Simulation summary

When Tl2PbGeBr6 (R3) is calculated with r2SCAN meta-GGA, the electron effective mass is 0.43 m_e.
When rhombohedral CaSc2ZrO6 (R3) is calculated with DFT (PBEsol), the electron effective mass is 2.62 m_e.
We ran PBEsol+SOC on orthorhombic LiInF4 (Cmmm) and found that its electron effective mass is 0.57 m_e.
When orthorhombic Sc4InAlN6 (Amm2) is calculated with TM, the electron effective mass is 0.33 m_e.
When monoclinic Lu4Te3SeS3 (C2) is calculated with r2SCAN meta-GGA (remark: doubtful), the electron effective mass is 0.37 m_e.
We ran DFT-LDA on orthorhombic BaSeI (Immm) and found that its electron effective mass is 0.86 m_e.
When tetragonal LuBiV2O8 (I-4) is calculated with DFT (PBEsol) (remark: doubtful), the electron effective mass is 2.40 m_e.
We ran DFT (PBEsol) on tetragonal Cs2MgI4 (I4/mmm) and found that its electron effective mass is 0.43 m_e.